First-principles data

- Re(0001) with 3.8 F per nm² on its terrace, etch step *ReF4 + *F → ReF5(g) (the Re is an adatom, and takes F from the terrace), 1.05 nm² cell: r2SCAN+rVV10 Re-F distance at the transition state (a bond that the reaction forms) 2.41 Å, Re-F distance at the transition state (a bond that the reaction breaks) 2.09 Å, lower bound on the transition state's imaginary frequency 105 cm-1